DFT results

Compound  Case  Functional  Remark  Result
clean Ir(111)  Br atom (in Br2Si; bonded to Si) of reacted SiBr4 (split into Br2Si (on Ir) and 2 × Br (on Ir)), 0.98 nm⁻² coverage  r²SCAN ΔSCF on r²SCAN+rVV10 geometries  its lab check passed, but had no case like this; other products may be lower  Br 3d5/2 BE (vs. E_F, one-point calibration to experiment) 69.10 eV
Ru(0001)-p(2×2)-O (θ = 1/4, hcp sites)  Br atom (bonded to Hf, and to Ru of the surface) of intact adsorbed HfBr4, 0.99 nm⁻² coverage  PBEsol ΔSCF on r²SCAN+rVV10 geometries  its lab check passed, but had no case like this; partly dissociated, with a bond stretched by over 18%; a bond of the surface opens  Br 3d5/2 BE (vs. E_F, one-point calibration to experiment) 69.07 eV
α-cristobalite SiO₂(101) with 4.9 Q³ silanols/nm²  Br atom (bonded to Al) of intact adsorbed AlBr3, 0.61 nm⁻² coverage  r²SCAN ΔSCF on r²SCAN+rVV10 geometries  its lab check passed, but had no case like this  E_B(Br 3d5/2) (adsorbate-free surface E_vac = 0, calibrated to one experimental line) 74.90 eV
(0001) face of beta-Si₃N₄ bearing 6.0 NH₂ and 6.0 NH species per square nanometre  Br atom (bonded to Hf; accepting 2 H bonds from N; one of 4 alike) of intact adsorbed HfBr4, 0.67 nm⁻² coverage  r²SCAN ΔSCF on r²SCAN+rVV10 geometries  its lab check passed, but had no case like this  E_B(Br 3d5/2) (adsorbate-free surface E_vac = 0, calibrated to one experimental line) 73.08 eV